First-principles data

- ordered Hf₀.₅Zr₀.₅O₂ in Pc, no. 7, nearest-neighbor Al_{Zr}–W_{Hf} pair, polar orthorhombic phase, Hf and Zr in alternate (001) planes, charge 0, spin 1/2, about C1 symmetry, nucleus: W with 7 O at 1.91 to 2.25 Å, part of the defect and with the most spin: r2SCAN on HSE06 geometries (remark: transition-metal guests' couplings missed their lab check; the orbital term is left out, and may be large; the isotropic part lacks core polarization; in a test radical the isotropic part was over 25% off the all-electron value) axial part b of the tungsten-183 hyperfine interaction (A∥ = a_iso + 2b) -30.3 MHz